At the r²SCAN level, Ba3Sb2O8 (R-3m) (+2.4% biaxial strain in the (0001) plane) (remark: without LO-TO splitting) shows a highest Γ-point phonon frequency of 776 cm⁻¹.
At the GGA-PBEsol level, Ba3MgO (Pm-3m) (ε_biax = +1% in the (001) plane) (remark: without LO-TO splitting) shows a highest Γ-point phonon frequency of 142 cm⁻¹.
According to r²SCAN, Ti4S5 (I4/m) (remark: without LO-TO splitting) has a highest Γ-point phonon frequency of 394 cm⁻¹.
According to PET-OMAD-S (machine-learned potential), ScYN2 (P2/m) (remark: without LO-TO splitting) has a highest Γ-point phonon frequency of 637 cm⁻¹.